Computed values

SCAN+rVV10 run on Ca6Au5Cu (C2/m) finished: density of states within about 0.4 eV of the Fermi level = 0.622 states/eV per atom
GAM run on cubic Laves phase PuPt2, neutral Pu_Pt defect, supercell of 24 atoms finished: density of states within about 0.4 eV of the Fermi level = 2.402 states/eV per atom, spin polarisation near the Fermi level = 82.75 %, net spin moment of the cell = 51.27 μB, largest spin moment on one atom = 5.561 μB
DFT (r2SCAN) run on Sc2HfPd3Ge3 (Amm2) finished: density of states within about 0.4 eV of the Fermi level = 0.510 states/eV per atom
optB88-vdW run on TiPdSi2 (P4/mmm), Ga substituting for Pd, 25% Ga finished: density of states within about 0.4 eV of the Fermi level = 0.500 states/eV per atom